Computed values

C$_{3}$Nb$_{2}$Ta (space group P4/nmm) by PBEsol → minimum optical phonon frequency ω$_{min}$ at the Γ point (imaginary modes negative) 96.39 1/cm
Pt3Ni7 (space group Pmm2) by PET-OMat-S (machine-learned potential) → minimum optical phonon frequency ω$_{min}$ at the Γ point (imaginary modes negative) 51.43 1/cm